- ScGaO3 (R-3): r²SCAN calculated bandgap energy 4.90 eV
- Li3AsO4 (Pmn21): r²SCAN κL along the highest-κ direction at 300 K (r2SCAN, BTE) 19.02 W/mK
- Cs4Sn2Te7 (C2/c): r2SCAN+rVV10 κL along the highest-κ direction at 300 K (r2SCAN, BTE) 0.39 W/mK
- CsIr2P2 (I4/mmm): r²SCAN net spin moment 0.00 μB per atom
- RhCu4 (I4/m), (231) surface: r²SCAN specific surface energy 1.81 J/m2
- Rb2Se2O5 (P1): the Bethe-Salpeter equation (on r2SCAN's bands) BSE-calculated electron–hole binding energy of the lowest-lying spin-singlet exciton 1.977 eV, singlet–triplet exchange splitting of the lowest exciton 739.2 meV, f_osc (first bright exciton, optimal polarization) 2.7 per nm³, total oscillator strength of the first bright excitonic transition 0.89 per nm³, splitting between the lowest singlet and the first non-dark singlet 0.000 meV, energy offset ΔE of the lowest optically bright exciton from the lowest singlet state 0.000 meV
- SrNi2(PO4)2 (P-1): r2SCAN+U enthalpy of formation -2.42 eV/atom
- ordered InSb0.125As0.875 (F-43m): r²SCAN bulk elastic modulus 55 GPa
- NbMo6 (R-3m), (11-20) surface: r²SCAN specific surface energy 2.96 J/m2
- Ag2CdSiTe4 (I-42m): HSE06+D3 calculated direct gap Eg^dir 1.24 eV, calculated E_gap with SO coupling 1.01 eV, volumetric mass density 6.01 g cm⁻³, signed distance to the hull of all other phases (positive above) 18 meV/atom
- CuZn2AlTe4 (I-4): r²SCAN dh 0.0 pC/N, maximum shear-mode piezoelectric charge coefficient 1.99 pC/N, highest piezoelectric coupling k² for thickness-shear vibration 0.1 %
- CdZn4S5 (I-4), temperature: 300: r²SCAN lattice thermal conductivity κL in the c direction at 300 K from the phonon BTE with the r2SCAN functional 12.83 W/mK